Calculated properties

LaScBr4Cl2 (Pm) by PW91 -> conduction-band effective mass 1.89 m_e
Cd5HgSe6 (P-3m1), at p = 2 GPa by PBE+D3(BJ) -> theoretical bandgap 0.00 eV
Cd3S2Te (C2/m), [010]–[100] shear strain: +2.25% by LAK -> near-Fermi-level density of states (DOS, window half-width ≈ 0.4 eV) 0.082 states/eV per atom
LiFeN (P63mc), +1.5% axial strain along [0001] at fixed cross-section by PBEsol -> frequency of the lowest Γ-point optical mode (negative values denote imaginary frequencies) 57.27 cm-1
molybdenum disulfide, sheet, strained +1.2% along both in-plane axes by LDA -> ΔE vs. the undeformed cell 4.578 meV per atom, average in-plane stress σ_2D (+ tensile, − compressive) 2.112 N/m
Cu2AlGaO4 (P-3m1) by PBE -> G_H 67.84 GPa, Young's modulus E in the Hill approximation 178.2 GPa, c11 250.5 GPa, c12 77.42 GPa, c13 88.43 GPa
Sb2WSe6 (Aea2) by PET-OMAD-S (machine-learned potential) (remark: without LO-TO splitting) -> highest optical phonon frequency at Γ 301 cm-1
HfTa2MoC4 (R3m), uniaxial [1-100] strain of +3% by r2SCAN -> volume per atom 11.4 Å3/atom
Ti2SiGe (C2/m), ε_biax = +1% in the (001) plane by PBEsol (remark: doubtful) -> average Fermi velocity 3.658 10⁵ m/s
MgScS2I (I-4m2), ε_biax = +1.5% in the (001) plane by r2SCAN -> strain component in the direction normal to (001) -1.607 %
KNbCl6 (F-43m) by optB88-vdW -> formation energy -1.75 eV per atom
K2TlBiCl6 (Fm-3m) by PBEsol -> conduction-band effective mass 0.27 m_e